compound	symmetry	case	theory	remark	net spin moment [μB/atom]	experimental value
Ce1 La1 Ni1 O4	I4mm	+3% (001) biaxial strain	GGA-PBE	doubtful	0.1	-
VCrCl6	-	sheet	GGA-PBEsol	-	0.6	-
goethite (HFeO2)	Pnma	+3% biaxial strain in the (010) plane	WC	-	0.0	-
NbZr2TiO8	P-4m2	-	GGA-PBE	-	0.0	-
Fe3Co2Pd	P-3m1	-	r²SCAN	-	2.2	-
Ba2CoSi2O7	P-421m	spins alternating (100) planes	GGA-PBE	-	0.0	-
Mn2 O3	Ia$\bar{3}$	uniaxial strain ∥ [001]: +0.75%	PBE+U	-	1.6	-
Mn1 Re1 Sb2 Yb1	P3m1	-	GGA-PBE	4f moments left out	0.5	-
rutile-type VF$_{2}$	-	+1% (001) biaxial strain	WC	-	1.0	-
corundum V$_{2}$O$_{3}$	-	-	GGA-PBE	-	0.4	-
B4 Co1 Fe3	Pm	-	GGA-PBE	-	0.4	-
Fe1 Mn1 Si1	P6$_{3}$/mmc	with the lattice vectors of MnFeGe	GGA-PBE	-	0.9	-
HfVSe4	-	sheet, -0.5% uniaxial strain along a shortest lattice vector	GGA-PBEsol	-	0.2	-
Au1 Fe1 Se2	R3m	-	revPBE	-	1.0	-
calcite-type NiCO$_{3}$	-	-	r²SCAN	-	0.0	-
BaFe2P2I2	C2/m	on the lattice of BaFe2P2Br2	PBEsol+U	-	0.6	-
Na1 Ni2 O3	C2/m	-	r²SCAN	-	0.4	-
Co3 Fe1 In1 O6	Cm	-	PBE+U	-	0.0	-
Al1 Ba2 O6 Os1	Fm$\bar{3}$m	-	HSE	not the ground state	0.3	-
ReFe3Ge8	C222	-	LDA	-	0.3	-
Nb1 O8 Sn1 Ti2	Imm2	-	GGA-PBE	-	0.0	-
C1 Ni3 Pb1	Pm$\bar{3}$m	with the lattice vectors of MgCNi$_{3}$	GGA-PBE	-	0.0	-
Cr1 H1 I1	P6$_{3}$/mmc	-	BLYP	-	1.3	-
fcc Ni	-	+0.8% (111) biaxial strain	GGA-PBE	-	0.6	unstrained Ni (Fm-3m): saturation moment per atom 0.606 μB (at absolute zero)
FeRhPtAl	Pmmm	at 4.5 GPa	GGA-PBEsol	-	0.9	-
MnFeNi2	Pmm2	-3.6% uniaxial strain along [100], other dimensions held	SCAN	doubtful: the result may owe much to the strain of another method's geometry	1.7	-
Re1 Se4 Te4 W3	P3m1	-	r2SCAN+rVV10	-	0.1	-
B1 Fe2 Y1	P6$_{2}$22	-	GGA-PBE	-	0.8	-
Fe3 Ga1 Ta2	P6$_{3}$/mmc	-	GGA-PBE	-	0.8	-
Ce1 Ru2 Si2	I4/mmm	-	GGA-PBEsol	-	0.1	-
ordered FeS$_{0.25}$Te$_{0.75}$	Pmm2	+2% (100) biaxial strain	r²SCAN	-	1.3	-
Fe2 Mn1 Ni3	P4/mmm	-1.6% (001) biaxial strain	LDA	-	0.9	-